[PET-OMat-S (machine-learned potential)] YScCS in P6_3mc, No. 186: elastic stiffness coefficient c44 = 76.10 GPa, Hill-averaged Poisson ratio = 0.216, longitudinal sound velocity vl (polycrystalline) = 7.087 km s⁻¹, isotropic aggregate VS = 4.264 km s⁻¹, Debye temperature derived from elastic moduli = 542.8 K
[PBEsol] SrRuTeO6 in P312, No. 149: maximum site-projected spin moment = 1.236 μ_B